Q: What does PBEsol on HSE06 geometries give for F incorporated on the O sublattice complexed with P incorporated on the Si sublattice in quartz (SiO2) (space group P3221, no. 154) (charge -1, spin 1/2, about C1 symmetry, nucleus: O with 2 Si at 1.59 to 1.71 Å, 2.98 Å from the atom with the most spin) (remark: this charge is never the stable one)?
A: The a_iso(¹⁷O) is -60.5 MHz, the oxygen-17 anisotropic hyperfine constant b, defined by A∥ = a + 2b is -2.96 MHz, the ¹⁷O quadrupole coupling constant is -5.37 MHz and the spin-up minus spin-down electron count in the atom's Voronoi cell is 0.029 electrons.

Task: estimate the r2SCAN on HSE06 geometries result for N incorporated on the O sublattice complexed with a vacant O site in orthorhombic HfO2 (space group Pca21, no. 29) (charge 0, spin 1/2, on the O site with 3 Hf at a mean 2.10 Å and the O site with 4 Hf at a mean 2.18 Å, about C1 symmetry, nucleus: O with 3 Hf at 2.06 to 2.15 Å, 2.1 Å from the atom with the most spin) (remark: the electron may be partly the host's own; in a test radical the isotropic part was over 25% off the all-electron value).
Answer: a_iso(¹⁷O) -13.1 MHz and oxygen-17 anisotropic hyperfine constant b, defined by A∥ = a + 2b -3.53 MHz